## AgCoSc2 (P4/mmm, no. 123)
HSE12s results
density of states within about 0.2 eV of the Fermi level: 0.450 states/eV per atom
spin polarisation near the Fermi level: 29.81 %
shear modulus (Hill average): 46.96 GPa
Young's modulus (Hill average): 118.3 GPa
elastic constant C11: 142.7 GPa
elastic constant C12: 54.80 GPa

## CoNi2Zn3Zr3 (P-62m, no. 189)
PBEsol results
elastic constant C13: 135.7 GPa
elastic constant C33: 160.0 GPa
elastic constant C44: 76.26 GPa
largest spin moment on one atom: 0.281 μB
Poisson's ratio (Hill average): 0.367
longitudinal speed of sound in a polycrystal: 5.096 km/s

## Ga5AlN6 (Cmmm), +2% biaxial strain in the (001) plane, other dimensions held
r2SCAN+D4 results
calculated band gap: 1.04 eV

## Heusler Co2GaMn, -2% (111) biaxial strain
r²SCAN results
density of states within about 0.2 eV of the Fermi level: 0.587 states/eV per atom
mean Fermi velocity: 2.305 10⁵ m/s
spin polarisation near the Fermi level: 29.94 %
largest spin moment on one atom: 2.925 μB
energy relative to the unstrained cell: 13.37 meV/atom
mean in-plane stress, positive in tension: -9.947 GPa
lab value: unstrained Co2GaMn (L21, Fm-3m): ordered moment 3 μB (for Mn)

## CaF6VZn (P312, no. 149)
CAM-B3LYP results
volume: 13.3 Å³/atom

## Ta3Ir (Pm-3n)
PBEsol results
Poisson's ratio (Hill average): 0.285
longitudinal speed of sound in a polycrystal: 4.906 km/s
transverse speed of sound in a polycrystal: 2.690 km/s
elastic Debye temperature: 349.4 K

## GeO4Sr2 (I4/mmm, no. 139), +1.5% (001) biaxial strain
rigid-ion Morse (force field) results
energy relative to the unstrained cell: 3.530 meV/atom
mean in-plane stress, positive in tension: 2.760 GPa

## GeNb2GaSb2 (P-4m2)
HSE06 results
density of states within about 0.2 eV of the Fermi level: 0.283 states/eV per atom
shear modulus (Hill average): 103.2 GPa
Young's modulus (Hill average): 248.1 GPa
elastic constant C11: 236.3 GPa
elastic constant C12: 96.19 GPa
elastic constant C13: 74.36 GPa

## Mo3O12W (Cm, no. 8), -2.4% (001) biaxial strain
PET-MAD-S 1.6 (machine-learned potential) results
energy relative to the unstrained cell: 9.743 meV/atom
mean in-plane stress, positive in tension: -4.928 GPa

## Ag2S3 (Fdd2, no. 43)
r²SCAN results
remark: without LO-TO splitting
highest zone-center phonon: 455 cm-1

## BeKP (P63/mmc, no. 194)
PET-OMAD-S (machine-learned potential) results
volume: 20.3 Å³/atom

## BrFrI2Rb2 (Cm, no. 8)
r²SCAN results
electron effective mass: 0.36 m_e